Calculated properties

Ca2O in R-3m was studied in r²SCAN, where its ΔH_f equals -1.96 eV/atom.